Simulation summary

| Crystal | Space group | Method | Result |
|---|---|---|---|
| rubidium mercury palladium chloride (Rb₂Hg₂PdCl₈) | C2/m, monoclinic | PBE | formation energy from the elements -1.09 eV per atom |
| iron(III) iodate | P6₃, hexagonal | r2SCAN | magnetization M 0.00 μ_B/atom |
| mercury indium gallium selenide (HgInGaSe₄) | I4̄, tetragonal | HSE06+D3 | V/N 26.4 Å^3/atom |
| lithium titanium fluoride (LiTiF₄) | I4₁/a, tetragonal | HSE06 | Eg (HSE06) 3.62 eV |
| intermetallic Zr₃Tl | Pm3̄m, cubic | r2SCAN | V/N 22.4 Å^3/atom |
| ThC8 | Pmmm | r2SCAN+rVV10 | V/N 9.8 Å^3/atom |
| triphylite (lithium iron phosphate) | - | r2SCANh | energy gap at the r²SCANh level 3.02 eV; minimum direct gap minus fundamental gap from r2SCANh 0.04 eV |
| SrZnGe | P63/mmc | r2SCAN | crystallographic density Dx 5.11 g/cm3; energy above the lowest-energy combination of other phases -97 meV/atom; crystal binding energy relative to isolated atoms 3.01 eV per atom; N(EF) 0.137 per eV per atom |
| KSbSe₂ | C2/c, monoclinic | r2SCAN+rVV10 | reaction energy ΔE_rxn for decomposition releasing Se(s) 0.60 eV per Se atom; mass fraction released as Se in the first step 24.8 % |
| ThZr₂SbO₄ | P4/mmm, tetragonal | r2SCAN | formation energy from the elements -3.08 eV per atom |
| lithium zirconium phosphide (Li₂ZrP₂) | P3̄m1, trigonal | PBE | magnetization M 0.00 μ_B/atom |
| intermetallic Rh₂MnAl | Fm3̄m, cubic | PBE | largest atomic magnetic moment 3.57 Bohr magnetons; saturation magnetisation μ_0M_s 0.00 T; magnitude of the spin polarization at the Fermi level 0.0 %; lowest energy among non-FM spin configurations, referenced to FM -9 meV per magnetic atom |